DFT results

wurtzite GaN [P63mc], In on Ga's site next to a vacancy of N, charge +2, spin 1/2, about Cs symmetry, nucleus: Ga with 4 N at 1.94 to 1.95 Å, 3.29 Å from the atom with the most spin, mean of 2 alike | DD-PBE0 on HSE06 geometries (remark: rough, as it's sensitive to the k-mesh; the isotropic part lacks core polarization) | isotropic hf interaction constant a of ⁶⁹Ga 18.1 MHz | axial hyperfine coupling constant b of ⁶⁹Ga (with A∥ = a + 2b) 1.76 MHz